{"formula": "La2Pd2O7 (lanthanum palladium oxide)", "sg": "No. 227", "xc": "the study of doping limits (r²SCAN, against HSE06's band edges)", "EF − EV at the p-type doping limit [eV]": 0.25, "n-type doping limit (E_CBM − EF) [eV]": -0.62}
{"formula": "intermetallic CaRh2Ga2", "sg": "No. 70", "xc": "r²SCAN", "ΔHf [eV/atom]": -0.8}
{"formula": "LiZnAlAs2 (lithium zinc aluminum arsenide)", "sg": "No. 115", "xc": "HSE", "calculated min. direct gap [eV]": 1.59, "calculated Eg (with SOC) [eV]": 1.49, "crystal density [g/cm³]": 4.26, "formation energy with respect to competing phases [meV atom⁻¹]": 61}
{"formula": "Ni16GaSi31 (nickel gallium silicide)", "sg": "No. 217", "xc": "r²SCAN", "magnetization M [μB/atom]": 0.0}
{"formula": "SrHfAs2 (strontium hafnium arsenide)", "sg": "No. 166", "xc": "RPA on RPBE's orbitals, for r²SCAN+rVV10's lowest face", "γ_RPA [J/m²]": 0.69}
{"formula": "InAl3Sb4", "sg": "Pmm2", "xc": "r²SCAN+rVV10", "incompressibility [GPa]": 54}
{"formula": "TlInP2 (thallium indium phosphide)", "sg": "No. 115", "case": "face: (0 0 1)", "xc": "r²SCAN+rVV10", "weighted surface energy of the Wulff shape [J/m²]": 0.73, "fraction of the Wulff shape covered by the predominant {hkl} family [%]": 24, "Wulff shape flatness": 1.08, "equilibrium crystal shape (ECS) elongation": 1, "ECS sphericity": 0.96, "5 nm particle formation energy [eV/atom]": 0.061}
{"formula": "Ra3Ga3NbSi2O14", "sg": "No. 150", "xc": "r²SCAN", "mean atomic volume [Å³/atom]": 15}
{"formula": "Ba2As7I", "sg": "P213", "xc": "r²SCAN", "shear modulus μ [GPa]": 9, "Young's modulus [GPa]": 24}
{"formula": "CuCo4Pd2Te12", "sg": "P-31m", "xc": "r²SCAN+rVV10", "crystal density [g/cm³]": 8.01, "formation energy with respect to competing phases [meV atom⁻¹]": 19, "E_coh [eV/atom]": 3.54, "density of states at the Fermi energy [per eV per atom]": 0.34}
{"formula": "CaCl2-type PtO2", "xc": "r²SCAN", "shear modulus μ [GPa]": 99, "Young's modulus [GPa]": 261}
{"formula": "intermetallic Ba3Pt7Au8", "sg": "No. 65", "xc": "r²SCAN", "magnetization M [μB/atom]": 0.0}
{"formula": "CuHf4S8 (copper hafnium sulfide)", "sg": "No. 51", "case": "(110) face", "xc": "RPBE", "CO adsorption energy (RPBE) [eV]": -0.47}
{"formula": "Cs3SnPo3", "sg": "No. 12", "xc": "r²SCAN+rVV10", "shear modulus μ [GPa]": 6, "Young's modulus [GPa]": 16}
{"formula": "LaTiN2 (lanthanum titanium nitride)", "sg": "No. 129", "case": "(102) face", "xc": "r²SCAN", "work function Φ [eV]": 3.5}
{"formula": "TcSb2", "sg": "Pnnm", "case": "elements: metals", "xc": "r²SCAN", "remark": "another defect is cheaper", "minimum site-exchange energy of two unlike atoms [eV]": 3.21}
{"formula": "Li2Ti2Ge2O9", "sg": "No. 165", "xc": "r²SCAN", "ΔHf [eV/atom]": -2.5}
{"formula": "Cu2GaAlTe4 (copper gallium aluminum telluride)", "sg": "No. 82", "xc": "r²SCAN+rVV10", "crystal density [g/cm³]": 5.64, "formation energy with respect to competing phases [meV atom⁻¹]": 1, "E_coh [eV/atom]": 3.47}
{"formula": "SrYSb (strontium yttrium antimonide)", "sg": "No. 129", "xc": "r²SCAN+rVV10", "remark": "the magnetic order is undecided", "magnetization M [μB/atom]": 0.4}
{"formula": "TeSe2", "sg": "No. 5", "xc": "r²SCAN", "crystal density [g/cm³]": 5.08, "formation energy with respect to competing phases [meV atom⁻¹]": -3, "E_coh [eV/atom]": 2.45}
{"formula": "orthorhombic GeS", "sg": "No. 62", "xc": "HSE", "calculated energy gap [eV]": 1.7, "measured": "band gap = 1.77 eV (B16)"}
{"formula": "α-Pt2Si", "case": "slab: large", "xc": "RPBE", "remark": "+1.41 eV on another face", "RPBE adsorption energy difference ΔE_O − ΔE_OH [eV]": 0.92}
{"formula": "Ag7NiAl7SiTe16", "sg": "No. 3", "xc": "HSEsol", "ΔHf [eV/atom]": -0.4}
{"formula": "MgNiSiO4 olivine", "xc": "r²SCAN+U", "ΔHf [eV/atom]": -2.6}